Relaxed structures from a DFT study of a Si vacancy near the interface of SiO2 on Si(111)

They can include metastable forms and reference structures, such as a clean host or a free molecule. Learned potentials proposed many of the starting structures, and made any amorphous part.

A periodic cell (H6O85Si181, charge -1, net moment 1 μB), relaxed in HSE06:
272
Lattice="11.5491 0 0 0 13.3358 0 -0.2515 0.7446 30.4363" pbc="T T T"
Si 9.53 3.75 0.548
Si 7.619 0.276 0.69
Si 1.956 3.553 0.745
Si 5.588 10.432 0.727
Si 9.601 10.359 0.707
Si 11.504 0.399 0.835
Si 5.721 3.759 0.793
Si 0.062 7.058 0.769
Si 3.734 7.08 0.768
Si 3.749 0.53 0.907
Si 7.628 6.982 0.871
Si 1.849 10.688 1.264
Si 7.653 2.556 1.392
Si 11.428 2.65 1.419
Si 7.589 9.279 1.382
Si 1.899 5.815 1.49
Si 9.624 5.929 1.487
Si 5.652 12.618 1.538
Si 9.57 12.565 1.518
Si 5.663 5.958 1.593
Si 3.729 9.298 1.612
Si 11.509 9.289 1.591
Si 3.883 2.678 1.722
Si 1.859 12.97 2.11
Si 7.638 2.453 3.777
Si 11.471 2.483 3.77
Si 9.581 5.793 3.837
Si 7.607 9.166 3.782
Si 1.866 5.783 3.852
Si 5.677 5.821 3.917
Si 3.77 9.17 3.942
Si 11.445 9.179 3.93
Si 9.637 12.433 3.873
Si 5.611 12.457 3.889
Si 3.772 2.478 3.99
Si 1.831 1.124 4.225
Si 5.719 1.344 4.635
Si 9.562 1.343 4.576
Si 7.635 4.677 4.582
Si 11.492 4.672 4.629
Si 1.83 8.012 4.619
Si 9.519 8.022 4.613
Si 0.136 11.417 4.606
Si 3.604 11.401 4.65
Si 7.624 11.378 4.595
Si 3.764 4.702 4.711
Si 5.706 8.051 4.657
Si 1.83 1.179 6.729
Si 9.557 1.331 6.938
Si 7.634 4.667 6.943
Si 11.452 11.305 6.931
Si 5.714 1.323 6.979
Si 3.766 4.665 7.029
Si 11.488 4.654 6.969
Si 1.846 7.995 6.969
Si 5.711 8.008 7.002
Si 9.53 7.991 6.975
Si 3.769 11.314 6.981
Si 7.625 11.323 6.955
Si 1.843 3.439 7.637
Si 3.758 0.206 7.717
Si 7.638 0.208 7.739
Si 5.716 3.55 7.737
Si 9.549 3.55 7.727
Si 11.473 6.882 7.748
Si 11.466 13.517 7.711
Si 3.768 6.894 7.768
Si 7.618 6.875 7.775
Si 1.823 10.216 7.752
Si 5.701 10.227 7.771
Si 9.544 10.212 7.759
Si 1.848 3.5 10.022
Si 5.727 3.551 10.081
Si 9.55 3.558 10.077
Si -0.066 6.884 10.103
Si 3.775 6.883 10.108
Si 7.62 6.884 10.135
Si 1.824 10.194 10.097
Si 5.705 10.222 10.122
Si 9.547 10.214 10.12
Si 7.629 13.539 10.089
Si 11.461 13.541 10.081
Si 3.76 13.56 10.093
Si -0.088 2.431 10.846
Si 3.791 2.464 10.849
Si 1.857 5.733 10.848
Si 7.643 2.423 10.864
Si 5.686 5.757 10.899
Si 9.559 5.779 10.878
Si 3.761 9.109 10.867
Si 7.629 9.115 10.916
Si 11.455 9.091 10.935
Si 1.832 12.416 10.855
Si 5.694 12.447 10.892
Si 9.532 12.437 10.916
Si -0.084 2.442 13.192
Si 7.658 2.42 13.212
Si 3.809 2.499 13.2
Si 1.871 5.752 13.222
Si 9.576 5.789 13.225
Si 3.758 9.107 13.202
Si 1.824 12.403 13.2
Si 5.682 5.75 13.256
Si -0.106 9.085 13.309
Si 7.634 9.12 13.271
Si 9.503 12.446 13.294
Si 5.695 12.451 13.261
Si 1.88 1.329 13.815
Si 7.656 4.651 13.926
Si 5.688 7.998 13.939
Si 5.707 1.364 13.997
Si -0.059 4.655 14
Si 1.861 7.975 14.018
Si 3.76 11.317 13.997
Si 11.423 11.329 14.044
Si 9.57 1.344 14.085
Si 9.505 7.971 14.133
Si 7.581 11.319 14.148
Si 3.76 4.682 14.158
Si 1.924 1.312 16.097
Si 7.683 4.623 16.241
Si 5.707 1.38 16.343
Si -0.024 4.672 16.349
Si 5.686 8.002 16.255
Si 3.728 11.308 16.343
Si 1.876 7.992 16.375
Si 11.362 11.329 16.403
Si 9.602 1.371 16.48
Si 9.467 7.914 16.532
Si 3.764 4.701 16.605
Si 7.532 11.3 16.568
Si 3.79 13.548 17.006
Si 0.067 13.588 17.043
Si 1.812 3.414 17.13
Si 5.787 3.61 17.149
Si 1.755 10.235 17.062
Si 7.603 13.607 17.143
Si 9.61 3.642 17.216
Si 7.438 6.752 17.159
Si -0.042 6.887 17.152
Si 3.846 7.019 17.299
Si 5.544 10.12 17.253
Si 9.47 10.145 17.298
H 3.732 13.585 18.485
O 0.551 13.759 18.622
O 1.533 2.957 18.71
O 6.898 6.426 18.711
O 1.647 10.263 18.695
O 7.422 0.482 18.769
O 6.104 3.848 18.763
O 9.725 3.877 18.855
O 4.131 7.417 18.905
O 5.238 9.821 18.87
O 9.504 9.985 18.953
Si 1.197 1.599 19.528
Si 0.155 6.795 19.482
Si 6.548 5.133 19.653
Si 4.533 8.706 19.843
H 1.188 5.817 19.894
O 10.237 6.249 20.011
O 0.59 8.261 20.085
Si 1.605 9.534 20.124
Si 9.517 4.793 20.186
O 7.929 11.673 20.163
Si 8.008 13.281 20.155
O 2.53 1.068 20.271
O 9.535 13.752 20.322
O 7.926 4.861 20.45
Si 8.876 10.386 20.386
O 3.132 9.171 20.505
O 0.115 1.88 20.688
O 5.318 5.332 20.703
O 5.524 8.487 21.132
O 7.979 9.227 21.056
O 1.098 10.628 21.189
O 7.192 0.554 21.373
Si 10.629 0.871 21.408
O 10.042 10.711 21.434
O 10.152 4.144 21.502
O 4.744 1.399 21.563
Si 3.146 1.465 21.702
O -0.154 12.889 21.929
Si -0.12 11.277 22.005
O 2.696 2.97 22.106
Si 6.709 9.136 22.055
Si 5.192 5.481 22.311
Si 6.022 0.892 22.392
O 9.985 1.757 22.607
O 1.429 6.955 22.605
O 6.319 10.59 22.643
O 6.643 6.049 22.709
Si 10.415 3.313 22.846
O 3.957 6.435 22.783
O 2.615 13.797 22.865
H 0.678 7.406 22.988
O 5.098 4.092 23.134
O 0.402 3.353 23.245
O 5.599 12.953 23.249
O 6.568 1.993 23.422
O 7.114 8.364 23.44
Si 1.969 3.394 23.496
O 0.032 10.834 23.535
Si 2.556 6.379 23.616
Si 6.054 11.566 23.897
O 2.364 4.84 24.012
Si 7.036 6.864 24.031
O 9.67 3.988 24.09
Si 5.983 3.263 24.202
Si 2.28 0.744 24.435
O 2.385 2.337 24.643
O 8.437 6.302 24.641
O 7.229 4.04 24.842
O 4.829 11.075 24.817
O 0.768 13.659 24.764
O 2.307 10.935 24.949
O 7.335 11.787 24.877
O 2.394 7.134 25.048
Si 0.736 10.601 24.957
H 9.879 13.181 24.957
Si 8.66 4.737 25.073
O 5.822 6.624 25.095
O 0.632 9.035 25.284
O 5.031 2.854 25.436
O 3.341 13.285 25.355
Si 3.559 11.699 25.596
Si 11.128 13.091 25.71
O 0.006 11.553 26.034
Si 1.502 7.958 26.115
Si 7.539 12.033 26.471
O 9.17 4.628 26.601
Si 5.764 6.283 26.686
O 7.516 13.599 26.85
O 8.944 11.372 26.926
Si 5.097 3.27 26.998
O 0.37 7.19 27.001
O 5.818 4.72 27.071
O 10.987 13.919 27.079
O 7.087 7.019 27.196
O 2.517 8.623 27.182
O 3.764 11.483 27.186
O 4.407 6.829 27.335
O 6.362 11.332 27.289
O 3.66 3.362 27.687
O 5.895 2.13 27.8
O 8.441 2.466 27.83
O 10.639 9.438 27.777
O 1.588 1.855 27.864
O 10.905 3.1 27.94
Si 9.421 3.724 27.928
Si 7.296 1.374 28.005
Si 3.797 8.135 28.044
O 4.929 9.274 28
Si 5.021 10.882 28.023
Si 0.022 1.637 28.143
O 9.504 7.112 28.131
Si 10.932 7.866 28.105
Si 9.318 10.326 28.102
O 8.081 9.284 28.206
Si 8 7.677 28.317
Si 2.663 2.674 28.745
O 9.188 4.516 29.32
O 7.348 0.748 29.485
O 9.478 11.119 29.49
O 5.048 11.371 29.544
O -0.204 1.035 29.622
O 1.952 3.873 29.589
O 0.033 7.753 29.567
O 3.395 7.808 29.556
O 3.364 1.571 29.71
H 5.329 4.509 29.749
O 7.303 7.322 29.707
H 1.607 11.857 30.261

A periodic cell (H6O85Si181, charge -1, net moment 1 μB), relaxed in HSE06:
272
Lattice="11.5491 0 0 0 13.3358 0 -0.2515 0.7446 30.4363" pbc="T T T"
Si 9.557 3.592 0.594
Si 7.556 0.189 0.675
Si 11.43 0.226 0.698
Si 0.011 6.888 0.742
Si 9.548 10.247 0.683
Si 1.786 10.326 0.735
Si 5.56 10.334 0.722
Si 1.948 3.423 0.78
Si 3.729 6.962 0.776
Si 3.658 0.333 0.878
Si 5.654 3.588 0.865
Si 7.607 6.845 0.878
Si 7.642 2.458 1.41
Si 7.551 9.162 1.37
Si 11.473 2.438 1.477
Si 1.884 5.706 1.49
Si 9.604 5.78 1.5
Si 11.461 9.124 1.486
Si 5.611 12.525 1.539
Si 9.498 12.467 1.475
Si 5.635 5.824 1.594
Si 3.677 9.204 1.553
Si 1.725 12.482 1.668
Si 3.812 2.467 1.794
Si 0.128 2.241 3.845
Si 7.725 2.516 3.793
Si 9.648 5.735 3.85
Si 7.585 9.142 3.767
Si 11.431 9.191 3.833
Si 9.546 12.45 3.824
Si 1.889 5.789 3.853
Si 5.646 5.902 3.923
Si 3.62 9.437 3.891
Si 5.648 12.533 3.891
Si 3.843 2.444 4.083
Si 0.079 11.477 4.412
Si 9.624 1.343 4.598
Si 0.032 4.552 4.629
Si 7.642 4.753 4.592
Si 9.539 8.006 4.58
Si 1.815 8.07 4.593
Si 5.593 8.196 4.62
Si 7.598 11.354 4.598
Si 2.125 0.931 4.682
Si 5.844 1.398 4.671
Si 3.785 4.71 4.726
Si 3.507 11.842 4.658
Si -0.042 11.397 6.815
Si 7.659 4.727 6.95
Si 9.557 8.048 6.945
Si 1.857 8.058 6.947
Si 1.903 1.326 7.005
Si 5.766 1.374 7.019
Si 9.596 1.366 6.959
Si -0.029 4.688 6.974
Si 3.799 4.727 7.048
Si 5.702 8.088 6.97
Si 3.766 11.446 6.985
Si 7.647 11.367 6.953
Si 9.575 3.597 7.73
Si -0.058 6.932 7.728
Si 7.627 6.953 7.745
Si 1.836 10.29 7.715
Si 5.701 10.306 7.746
Si 9.602 10.284 7.705
Si -0.047 0.23 7.753
Si 7.68 0.247 7.764
Si 1.879 3.572 7.765
Si 5.75 3.609 7.758
Si 3.781 6.963 7.76
Si 3.828 0.287 7.855
Si 1.873 3.587 10.114
Si 5.753 3.607 10.101
Si 9.571 3.607 10.081
Si -0.048 6.936 10.091
Si 3.79 6.943 10.105
Si 7.632 6.948 10.113
Si 1.837 10.258 10.073
Si 5.71 10.287 10.107
Si 9.579 10.275 10.084
Si -0.072 13.579 10.114
Si 7.66 13.581 10.114
Si 3.813 0.28 10.198
Si -0.072 2.48 10.864
Si 3.823 2.532 10.901
Si 7.668 2.471 10.875
Si 1.874 5.815 10.89
Si 5.705 5.82 10.897
Si 9.573 5.836 10.863
Si -0.075 9.147 10.919
Si 3.771 9.17 10.857
Si 7.649 9.181 10.883
Si 1.857 12.466 10.88
Si 5.739 12.489 10.943
Si 9.555 12.476 10.944
Si -0.068 2.487 13.208
Si 7.678 2.467 13.222
Si 3.834 2.553 13.24
Si 9.592 5.838 13.213
Si 3.77 9.161 13.197
Si 1.843 12.447 13.223
Si 1.887 5.817 13.253
Si 5.699 5.804 13.257
Si -0.089 9.136 13.3
Si 7.653 9.175 13.251
Si 5.728 12.489 13.301
Si 9.522 12.486 13.318
Si 1.899 1.376 13.831
Si 7.674 4.701 13.922
Si 5.706 8.054 13.928
Si 5.733 1.409 14.019
Si -0.046 4.704 14.006
Si 1.875 8.037 14.031
Si 3.782 11.362 14.016
Si 9.587 1.388 14.1
Si 9.52 8.018 14.116
Si -0.107 11.371 14.062
Si 3.778 4.739 14.177
Si 7.608 11.355 14.176
Si 1.937 1.35 16.113
Si 7.698 4.663 16.237
Si 5.697 8.048 16.246
Si 5.728 1.417 16.362
Si -0.014 4.715 16.356
Si 1.886 8.039 16.386
Si 3.745 11.347 16.361
Si 11.377 11.363 16.42
Si 9.614 1.411 16.492
Si 9.479 7.952 16.515
Si 3.776 4.742 16.618
Si 7.554 11.332 16.592
Si 3.806 13.588 17.018
Si 1.819 3.454 17.143
Si 7.448 6.794 17.145
Si 1.772 10.275 17.081
Si 0.077 13.626 17.052
Si 5.804 3.65 17.15
Si 9.62 3.682 17.225
Si -0.035 6.93 17.157
Si 7.62 13.642 17.162
Si 3.858 7.059 17.294
Si 5.562 10.157 17.265
Si 9.487 10.168 17.308
H 3.752 13.623 18.498
O 0.549 0.462 18.634
O 1.528 2.998 18.722
O 6.907 6.477 18.697
O 1.664 10.297 18.713
O 7.445 0.512 18.789
O 6.137 3.889 18.759
O 9.731 3.913 18.865
O 4.142 7.452 18.898
O 5.26 9.85 18.881
O 9.522 9.966 18.958
Si 1.201 1.635 19.538
Si 0.183 6.821 19.487
Si 6.562 5.185 19.643
Si 4.552 8.73 19.846
H 1.229 5.842 19.861
O 10.278 6.265 20.039
O 0.622 8.28 20.101
Si 1.629 9.56 20.138
O 7.968 11.682 20.139
Si 9.527 4.824 20.2
Si 8.029 13.29 20.168
O 2.544 1.102 20.262
O 7.936 4.928 20.448
Si 8.897 10.386 20.387
O 9.543 13.79 20.357
O 3.156 9.198 20.516
O 0.133 1.902 20.715
O 5.322 5.378 20.679
O 5.542 8.491 21.129
O 7.994 9.241 21.072
O 1.125 10.649 21.207
Si 10.649 0.892 21.438
O 10.065 10.716 21.428
O 7.193 13.851 21.393
O 10.119 4.148 21.521
O 4.755 1.404 21.559
Si 3.157 1.468 21.701
O -0.144 12.895 21.936
Si -0.106 11.284 22.014
O 2.692 2.959 22.138
Si 6.715 9.145 22.061
Si 5.188 5.496 22.289
Si 6.021 0.883 22.398
O 1.391 6.821 22.611
O 6.31 10.603 22.629
O 10.032 1.774 22.652
O 6.631 6.071 22.705
O 3.94 6.427 22.768
O 2.636 13.775 22.844
Si 10.415 3.346 22.875
H 0.619 7.24 22.989
O 5.111 4.086 23.073
O 0.404 3.464 23.255
O 5.58 12.958 23.269
O 6.577 1.991 23.415
Si 1.967 3.388 23.528
O 7.101 8.378 23.455
O 0.029 10.82 23.539
Si 2.556 6.334 23.627
Si 6.038 11.561 23.895
Si 7.009 6.874 24.038
O 9.65 3.997 24.121
O 2.447 4.799 24.08
Si 5.964 3.263 24.17
Si 2.253 0.696 24.405
O 2.31 2.285 24.654
O 8.403 6.306 24.66
O 0.742 13.571 24.669
O 7.192 4.046 24.834
O 4.814 11.056 24.808
O 7.323 11.763 24.87
H 9.852 13.068 24.869
O 2.379 7.134 25.031
Si 0.723 10.565 24.962
O 2.3 10.872 24.964
Si 8.62 4.739 25.09
O 5.78 6.621 25.084
O 0.589 9.002 25.288
O 3.3 13.246 25.346
O 4.976 2.851 25.374
Si 3.542 11.665 25.596
Si 11.099 13.038 25.63
O -0.003 11.524 26.036
Si 1.469 7.926 26.109
Si 7.537 11.981 26.466
O 9.083 4.618 26.631
Si 5.702 6.254 26.67
Si 5.048 3.226 26.948
O 8.93 11.281 26.899
O 7.541 13.544 26.857
O 10.948 13.942 26.941
O 5.735 4.69 27.045
O 0.337 7.125 26.965
O 7.026 6.971 27.198
O 2.46 8.588 27.201
O 3.759 11.463 27.185
O 4.347 6.804 27.317
O 6.353 11.281 27.277
O 5.903 2.1 27.704
O 3.613 3.257 27.651
O 10.921 3.113 27.788
O 10.615 9.358 27.804
O 1.546 1.745 27.935
O 8.457 2.415 27.862
Si 9.422 3.69 27.921
Si 7.288 1.34 27.985
Si 3.752 8.104 28.048
O 4.887 9.241 27.996
Si 5.01 10.846 28.018
Si -0.049 1.623 28.054
O 9.464 7.033 28.084
Si 10.898 7.773 28.086
Si 9.288 10.251 28.093
O 8.05 9.21 28.212
Si 7.968 7.603 28.308
Si 2.655 2.583 28.755
O 9.273 4.413 29.364
O 7.261 0.724 29.468
O 11.056 1.042 29.485
O -0.005 7.59 29.542
O 9.419 11.071 29.467
O 5.059 11.334 29.54
O 1.97 3.785 29.617
O 3.38 7.762 29.564
O 3.42 1.511 29.699
O 7.304 7.221 29.707
H 1.549 11.036 29.677
H 5.249 4.356 29.819

A periodic cell (H6O85Si181, charge -2), relaxed in HSE06:
272
Lattice="11.5491 0 0 0 13.3358 0 -0.2515 0.7446 30.4363" pbc="T T T"
Si 9.548 3.685 0.575
Si 7.606 0.255 0.694
Si 11.467 0.344 0.728
Si 9.585 10.321 0.719
Si 5.589 10.399 0.743
Si 3.754 0.473 0.826
Si 1.958 3.48 0.774
Si 0.051 7 0.788
Si 3.738 7.032 0.793
Si 5.67 3.678 0.851
Si 7.621 6.925 0.891
Si 1.841 10.551 1.006
Si 7.646 2.531 1.414
Si 7.582 9.229 1.395
Si 11.44 2.554 1.458
Si 1.898 5.76 1.502
Si 9.624 5.87 1.502
Si 9.552 12.536 1.51
Si 5.651 12.592 1.543
Si 5.653 5.896 1.608
Si 11.507 9.247 1.569
Si 3.718 9.267 1.602
Si 3.841 2.565 1.802
Si 1.839 12.82 1.803
Si 0.079 2.213 3.81
Si 7.647 2.516 3.802
Si 7.604 9.125 3.792
Si 1.877 5.759 3.867
Si 5.616 5.82 3.937
Si 9.657 5.771 3.854
Si 3.708 9.34 3.944
Si 11.502 9.304 3.916
Si 5.672 12.512 3.903
Si 9.536 12.469 3.873
Si 3.605 2.234 4.065
Si 1.811 0.252 4.242
Si 5.725 1.404 4.635
Si 9.555 1.376 4.581
Si 0.001 4.518 4.602
Si 7.641 4.75 4.584
Si 1.839 8.046 4.611
Si 5.634 8.098 4.641
Si 9.589 8.054 4.598
Si 7.601 11.341 4.601
Si 0.062 11.629 4.624
Si 3.738 4.558 4.68
Si 3.595 11.678 4.673
Si 1.838 1.142 6.748
Si 9.567 1.328 6.949
Si -0.038 4.626 6.949
Si 7.638 4.677 6.945
Si 5.713 1.326 6.986
Si 3.755 4.642 7.005
Si 1.85 8.013 6.961
Si 5.701 8.018 6.989
Si 9.548 7.998 6.963
Si 7.626 11.326 6.963
Si 3.785 11.365 6.999
Si 11.445 11.357 6.956
Si 1.85 3.404 7.65
Si 7.64 0.217 7.744
Si 5.717 3.557 7.735
Si 9.557 3.554 7.72
Si -0.063 6.868 7.723
Si 3.766 6.883 7.743
Si 1.829 10.243 7.73
Si 3.758 0.237 7.785
Si 11.478 0.214 7.78
Si 7.622 6.891 7.755
Si 5.698 10.236 7.769
Si 9.552 10.218 7.755
Si 1.853 3.507 10.028
Si 5.731 3.561 10.08
Si 9.555 3.565 10.072
Si -0.059 6.886 10.085
Si 3.775 6.885 10.09
Si 7.622 6.899 10.121
Si 1.828 10.213 10.082
Si 5.704 10.233 10.121
Si 9.553 10.226 10.118
Si 7.632 13.542 10.097
Si 11.447 13.549 10.129
Si 3.779 13.572 10.141
Si 1.86 5.738 10.849
Si -0.086 2.446 10.861
Si 7.647 2.431 10.862
Si 3.797 2.481 10.868
Si 5.689 5.769 10.889
Si 9.562 5.789 10.866
Si -0.086 9.097 10.92
Si 3.76 9.114 10.853
Si 7.632 9.127 10.91
Si 1.835 12.429 10.868
Si 9.526 12.44 10.944
Si 5.706 12.452 10.918
Si 7.662 2.429 13.211
Si -0.081 2.456 13.203
Si 3.815 2.513 13.213
Si 1.875 5.765 13.223
Si 5.685 5.763 13.25
Si 9.579 5.799 13.216
Si 3.759 9.116 13.192
Si 1.828 12.41 13.21
Si -0.101 9.094 13.3
Si 7.638 9.132 13.269
Si 5.706 12.455 13.281
Si 9.499 12.45 13.315
Si 1.884 1.339 13.822
Si 7.659 4.662 13.921
Si 5.69 8.01 13.935
Si 5.714 1.373 14.005
Si -0.056 4.669 14.004
Si 1.864 7.986 14.018
Si 3.765 11.323 14.001
Si 9.573 1.354 14.092
Si 9.51 7.98 14.124
Si 11.426 11.336 14.05
Si 3.763 4.697 14.162
Si 7.586 11.322 14.173
Si 1.928 1.322 16.105
Si 7.686 4.635 16.238
Si 5.688 8.017 16.252
Si 3.734 11.315 16.346
Si 5.714 1.391 16.351
Si -0.023 4.686 16.352
Si 1.88 8.003 16.376
Si 11.368 11.337 16.41
Si 9.605 1.383 16.485
Si 9.472 7.925 16.523
Si 3.766 4.715 16.608
Si 7.539 11.307 16.59
Si 0.07 13.599 17.05
Si 3.796 13.556 17.009
Si 1.813 3.427 17.135
Si 1.761 10.243 17.066
Si 5.79 3.623 17.151
Si 9.61 3.654 17.218
Si 7.442 6.766 17.15
Si -0.04 6.901 17.158
Si 7.609 13.619 17.155
Si 3.849 7.032 17.301
Si 5.549 10.131 17.261
Si 9.479 10.148 17.305
H 3.742 13.584 18.489
O 0.548 13.772 18.634
O 1.528 2.973 18.717
O 6.904 6.449 18.706
O 1.655 10.266 18.701
O 7.436 0.501 18.783
O 6.109 3.868 18.766
O 9.72 3.89 18.861
O 4.133 7.431 18.908
O 5.24 9.834 18.88
O 9.524 9.966 18.96
Si 1.202 1.612 19.532
Si 0.162 6.803 19.486
Si 6.549 5.159 19.648
Si 4.536 8.717 19.849
H 1.198 5.825 19.89
O 10.248 6.254 20.027
O 0.598 8.265 20.1
Si 1.611 9.54 20.13
O 7.963 11.679 20.143
Si 9.514 4.804 20.191
Si 8.027 13.286 20.16
O 2.546 1.085 20.26
O 9.544 13.779 20.344
Si 8.892 10.382 20.385
O 7.923 4.888 20.453
O 3.137 9.177 20.517
O 0.137 1.884 20.711
O 5.317 5.367 20.693
O 5.526 8.502 21.14
O 7.981 9.239 21.061
O 1.107 10.638 21.191
Si 10.645 0.881 21.43
O 10.052 10.706 21.442
O 7.202 13.856 21.39
O 10.13 4.14 21.508
O 4.763 1.403 21.552
Si 3.166 1.467 21.693
O -0.153 12.886 21.939
Si -0.112 11.274 22.013
O 2.707 2.963 22.118
Si 6.709 9.156 22.061
Si 5.19 5.505 22.302
Si 6.032 0.894 22.395
O 10.019 1.768 22.638
O 1.404 6.894 22.63
O 6.322 10.617 22.637
O 6.633 6.085 22.706
O 3.946 6.442 22.783
O 2.648 13.782 22.845
Si 10.421 3.335 22.861
H 0.654 7.343 23.021
O 5.112 4.103 23.098
O 0.413 3.419 23.236
O 5.597 12.974 23.276
O 6.588 2.011 23.401
Si 1.977 3.39 23.506
O 7.109 8.393 23.45
O 0.043 10.815 23.538
Si 2.556 6.359 23.637
Si 6.055 11.577 23.905
O 2.417 4.817 24.046
Si 7.027 6.888 24.036
O 9.676 4.007 24.107
Si 5.987 3.278 24.177
Si 2.276 0.714 24.409
O 2.35 2.306 24.64
O 8.431 6.322 24.634
O 0.763 13.602 24.68
O 7.224 4.064 24.818
O 4.829 11.072 24.814
O 7.338 11.787 24.882
H 9.873 13.116 24.886
Si 0.739 10.584 24.966
O 2.313 10.903 24.962
Si 8.651 4.759 25.076
O 5.813 6.646 25.097
O 2.385 7.127 25.058
O 0.622 9.02 25.296
O 3.324 13.266 25.349
O 5.021 2.861 25.394
Si 3.559 11.684 25.604
Si 11.12 13.073 25.646
O 0.008 11.549 26.029
Si 1.494 7.947 26.133
Si 7.543 12.027 26.48
O 9.128 4.657 26.61
Si 5.75 6.285 26.687
O 8.943 11.354 26.929
O 7.523 13.594 26.854
Si 5.076 3.267 26.963
O 5.794 4.717 27.042
O 0.361 7.175 27.012
O 10.98 13.972 26.96
O 7.078 7.005 27.202
O 2.506 8.613 27.198
O 3.77 11.48 27.192
O 4.394 6.827 27.339
O 6.36 11.323 27.285
O 3.624 3.35 27.62
O 5.895 2.136 27.75
O 8.448 2.468 27.814
O 10.916 3.137 27.835
O 10.629 9.42 27.785
O 1.57 1.819 27.906
Si 9.421 3.733 27.92
Si 7.294 1.384 27.997
O 4.922 9.268 27.996
Si 5.025 10.874 28.034
Si -0.017 1.657 28.076
O 9.496 7.094 28.137
Si 10.923 7.848 28.122
Si 3.79 8.13 28.063
Si 9.307 10.307 28.111
O 8.069 9.263 28.204
Si 7.992 7.657 28.329
Si 2.677 2.661 28.731
O 9.223 4.479 29.337
O 7.322 0.772 29.479
O 11.146 1.041 29.506
O 9.454 11.099 29.496
O 3.48 1.583 29.634
O 1.978 3.842 29.603
O 0.023 7.733 29.58
O 3.4 7.805 29.573
O 5.066 11.357 29.552
O 7.298 7.295 29.716
H 5.262 4.433 29.804
H 1.596 11.466 29.955
